orthorhombic magnesium metaniobate (MgNb2O6) (space group Pbcn, #60), free carriers (electrons) / r2SCAN + SOC (remark: The electrons are so heavy that they may hop rather than move in bands, which the calculation assumes) / thermopower S with 1e+18 carriers/cm³ at 600 K -831 μV K⁻¹ / thermopower S with 1e+19 carriers/cm³ at 600 K -632 μV K⁻¹ / thermopower S with 1e+20 carriers/cm³ at 600 K -434 μV K⁻¹ / thermopower S with 1e+21 carriers/cm³ at 600 K -237 μV K⁻¹
hexagonal potassium calcium fluorocarbonate (KCa(CO3)F) (space group P-6m2, #187) / r²SCAN / n (E ⊥ c) 1.564 / refractive index for polarisation parallel to the c-axis 1.448
monoclinic NbCa5N5 (space group Cm, #8) / r²SCAN (remark: signs depend on the cell's orientation) / piezoelectric strain tensor component d31 -1.0 pC/N / piezoelectric strain tensor component d32 1.7 pC/N / piezoelectric strain tensor component d33 -0.8 pC/N / piezoelectric strain tensor component d35 6.7 pC/N
CdCu2 Laves phase (space group P63/mmc, #194) / r²SCAN / pressure coefficient dω/dp of the highest optical phonon 5.5 cm-1/GPa / Grüneisen parameter γi of the highest-wavenumber mode 2.26 / minimum mode Grüneisen parameter for frequencies at or above 50 cm-1 0.9 / bulk modulus of elasticity 118 GPa
rhombohedral InScO3 (space group R-3, #148), free holes / r2SCAN + SOC / thermopower S with 1e+18 carriers/cm³ at 900 K 889 μV K⁻¹ / thermopower S with 1e+19 carriers/cm³ at 900 K 690 μV K⁻¹ / thermopower S with 1e+20 carriers/cm³ at 900 K 492 μV K⁻¹ / thermopower S with 1e+21 carriers/cm³ at 900 K 294 μV K⁻¹
rhombohedral SrBaNF (space group R3m, #160) / r²SCAN / F_vib including zero-point energy at 50 K 33 meV per atom / F_vib including zero-point energy at 100 K 28 meV per atom / F_vib including zero-point energy at 200 K 9 meV per atom / F_vib including zero-point energy at 298 K -21 meV per atom / F_vib including zero-point energy at 600 K -155 meV per atom / F_vib including zero-point energy at 1000 K -392 meV per atom
MgFe2O5 (space group Cmcm) / r2SCAN+U / mean phonon frequency 372 1/cm / Debye temp. (from avg. phonon frequency) 714 K / largest gap in the phonon spectrum 32 1/cm / zero-point energy (ZPE) 69.2 meV per atom / isochoric specific heat capacity (298 K) 0.698 J/(g K)
tetragonal CdAg2O4 (space group I41/amd, #141), free holes / HSE06 + SOC / thermopower S with 1e+18 carriers/cm³ at 900 K 859 μV K⁻¹ / thermopower S with 1e+19 carriers/cm³ at 900 K 661 μV K⁻¹ / thermopower S with 1e+20 carriers/cm³ at 900 K 462 μV K⁻¹ / thermopower S with 1e+21 carriers/cm³ at 900 K 264 μV K⁻¹